According to HSE06//r2SCAN+rVV10, an isolated Pt adatom on Cl-terminated Si(100)-(2×1) (one Cl per dimer atom) (remark: the same calculation in r2SCAN+rVV10 missed its lab check on barriers; the adatom is metastable, as it's lower once it enters or rearranges the surface; it may sink or react before it hops) has a lowest hopping diffusion barrier of 0.343 eV and an activation energy for surface diffusion by hopping, second-lowest-barrier direction of 0.979 eV. According to RPBE, an isolated Mn adatom on Cu(100) under 3% biaxial compressive strain (remark: not checked against measurements) has a lowest hopping diffusion barrier of 0.377 eV. At the r2SCAN+rVV10 level, a lone Pt ad-atom on Ta(100) (remark: this method missed its lab check on barriers) shows a lowest hopping diffusion barrier of 1.455 eV and an activation energy for adatom exchange with a surface atom of 2.015 eV.